DFT results

r²SCAN predicts that Y₆Ge₃S₁₄ (P3, No. 143) has a bulk modulus (K) of 57.1 GPa.

r²SCAN gives LaRh₃Sn₂ (P6/mmm, No. 191) a La 5d electron count per atom (filled states) of 1.9, an occupied La 5d band center relative to the Fermi level of -2.56 eV, a La 4f electron count per atom (filled states) of 0.2, an occupied La 4f band center relative to the Fermi level of -1.72 eV, a Rh 4d electron count per atom (filled states) of 8.4 and an occupied Rh 4d band center relative to the Fermi level of -2.38 eV.

r²SCAN predicts that HfZrSnN (P-6m2) has a Fermi-level density of states of 0.41 per eV per atom.

r²SCAN predicts that Ca₃Ge₅ (Cmcm, No. 63) has a 3d-projected local density of states at the Fermi level per eV per calcium atom of 0.31, a 4s-projected local density of states at the Fermi level per eV per germanium atom of 0.027 and a 4p-projected local density of states at the Fermi level per eV per germanium atom of 0.32.

r²SCAN+U shifted to the HSE06 gap predicts that BaV₄O₈ (C2/m, No. 12) has a refractive index at 589 nm normal to the ab plane of 1.94, a nb(589 nm) of 2.22 and a refractive index na at 589 nm of 3.51.

r²SCAN+rVV10 predicts that WMoTeSe3 (P-6m2) has a bulk modulus of 48 GPa.

r²SCAN gives Hf₂GaC (R3m, No. 160) (remark: metallic, and in good metals electrons carry most of the heat) an electronic heat conductivity λe at room temperature by the Wiedemann–Franz–Lorenz law of 37 W/mK, a bulk modulus divided by modulus of rigidity of 1.41, a compressional wave velocity of 5.04 km/s, a transverse sound velocity of 3.05 km/s, an average sound velocity of 3.37 km/s, a characteristic Debye temperature Θ of 396 K and a lower limit of lattice thermal conductivity of 0.97 W/mK.

r²SCAN gives Y₂RuPd (P4/mmm, No. 123) an imaginary part of the dielectric constant due to interband transitions at 0.5 eV of 65, an imaginary part of the dielectric constant due to interband transitions at 0.75 eV of 34, an imaginary part of the dielectric constant due to interband transitions at 1 eV of 22, an imaginary part of the dielectric constant due to interband transitions at 1.25 eV of 19, an imaginary part of the dielectric constant due to interband transitions at 1.5 eV of 15 and an imaginary part of the dielectric constant due to interband transitions at 2 eV of 13.

r²SCAN gives tristrontium tellurate (R3̄, No. 148) a Te–O nearest-neighbor distance of 1.93 Å and a Sr–O nearest-neighbor distance of 2.42 Å.

HSE predicts that MgCdS2 (P-4m2) has a computed energy band gap of 3.15 eV.

r²SCAN predicts that YOsGeSi (P2₁/m, No. 11) has a formation enthalpy of -0.77 eV atom⁻¹.

r²SCAN gives Ca₂FeAlAsO₃ (P4/nmm, No. 129) a 3d-projected local density of states at the Fermi level per eV per calcium atom of 0.027, a 3d-projected local density of states at the Fermi level per eV per iron atom of 0.44, a 3p-projected local density of states at the Fermi level per eV per aluminum atom of 0.005, a 4s-projected local density of states at the Fermi level per eV per arsenic atom of 0.004, a 4p-projected local density of states at the Fermi level per eV per arsenic atom of 0.15 and a 2p-projected local density of states at the Fermi level per eV per oxygen atom of 0.005.

r²SCAN+rVV10 predicts that CsTaOCl₄ (C2, No. 5) has a hole mass 3° off the a-axis of 1.2 m₀, a mh at 3° to the (001) plane normal of 3.6 m₀ and a hole effective mass along [010] of 4.9 m₀.

r²SCAN predicts that WMo₂Al₈ (C2/m, No. 12) has a colour parameter L* of 77, a redness (a*) of -2, a colour coordinate b* of 0.00 and a chroma C* of 2.

r²SCAN predicts that YMn₂AlC (Cmcm, No. 63) has a Fermi-level density of states of 0.32 per eV per atom.

r²SCAN predicts that YScZn₄ (Immm, No. 71) has an electric field gradient (EFG) Vzz at yttrium nuclei of -3.83 ×10²¹ V/m², an yttrium electric field gradient (EFG) asymmetry parameter of 0.19, an electric field gradient (EFG) Vzz at scandium nuclei of -1.70 ×10²¹ V/m², a scandium electric field gradient (EFG) asymmetry parameter of 0.51, a magnitude of CQ(Sc) of 9.02 MHz and a maximum scandium nuclear quadrupole resonance (NQR) frequency of 1.88 MHz.